Calculated properties

* hydroxylated bixbyite Y2O3(111) (3.1 bridging OH/nm²) after adsorption of 4.1 HF/nm², 1.94 nm² cell: r2SCAN+rVV10 (remark: from a provisional projection) mean ICOHP of the intact back bonds to Y before the modification (surface O bonded to 1 H of the added atoms) -4.33 eV, mean ICOHP of the intact back bonds to Y after the modification (surface O bonded to 1 H of the added atoms) -2.48 eV